DFT results

[r²SCAN+rVV10 shifted to the HSE06 gap] Cs2KScSb2 (Ibam): refractive index at 589 nm (along a) = 2.86, refractive index at 589 nm (along b) = 3.01, refractive index at 589 nm (along c) = 3.26
[r²SCAN shifted to the HSE06 gap + spin-orbit coupling] Ca3PbTe4 (Pmmm): refractive index at 589 nm (along a) = 3.39, refractive index at 589 nm (along b) = 3.96, refractive index at 589 nm (along c) = 3.28
[r²SCAN+U+rVV10 shifted to the HSE06 gap] AgMn5Cl12 (C2/m): refractive index at 589 nm (at 16° from c) = 1.90, refractive index at 589 nm (at 25° from a) = 1.99, refractive index at 589 nm (along b) = 2.02
[r²SCAN+rVV10 shifted to the HSE06 gap] KLiSrBr4 (P21/m): refractive index at 589 nm (along b) = 1.75, refractive index at 589 nm (at 29° from a) = 1.76, refractive index at 589 nm (at 11° from c) = 1.77
[r²SCAN+rVV10 shifted to the HSE06 gap] C15H13IN2OS (P-1): refractive index at 589 nm (at 40° from b) = 1.63, refractive index at 589 nm (at 32° from c) = 2.08, refractive index at 589 nm (at 50° from a) = 2.15
[r²SCAN shifted to the HSE06 gap] NiScIO6 (P-31c): refractive index at 589 nm (across c) = 2.08, refractive index at 589 nm (along c) = 1.99
[r²SCAN shifted to the HSE06 gap] FeUSe3 (Cmcm): refractive index at 589 nm (along a) = 3.87, refractive index at 589 nm (along b) = 3.89, refractive index at 589 nm (along c) = 4.52
[r²SCAN+rVV10 shifted to the HSE06 gap] Ba2SbI (R-3m): refractive index at 589 nm (across c) = 2.84, refractive index at 589 nm (along c) = 2.85